Task: estimate the r2SCAN+U+rVV10 result for rubidium vanadium bromide (RbVBr3) (No. 194).
Answer: calculated band-gap energy 3.14 eV

Task: estimate the r2SCAN result for Nb2V2C3 (C2/m).
Answer: calculated band-gap energy 0.00 eV

Q: What does r2SCAN+rVV10 give for TbAg(C2O4)(SO4)·H2O (C2/m) (remark: 4f levels left out)?
A: The calculated band-gap energy is 3.24 eV.

Q: What does r2SCAN+rVV10 give for talc-1A (Mg3Si4O12H2)?
A: The calculated band-gap energy is 6.07 eV.

Q: What does r2SCAN give for Ca4GdO(BO3)3 (Cm)?
A: The calculated band-gap energy is 4.95 eV.

Task: estimate the r2SCAN result for thiospinel Ni2CoS4 (Fd-3m).
Answer: calculated band-gap energy 0.00 eV
Experiment gives Ni2CoS4 (Fd-3m) a band gap of 0 eV (spinel, metallic, no gap).

Q: What does r2SCAN give for Cd2OS (No. 8)?
A: The calculated band-gap energy is 0.56 eV.

Task: estimate the r2SCAN result for lanthanum gallium niobium oxide (La3Ga5NbO14) (No. 5).
Answer: calculated band-gap energy 0.86 eV